Calculations on PdNbSi (Pnma, orthorhombic) with r²SCAN yield an energy of formation of -0.71 eV/atom.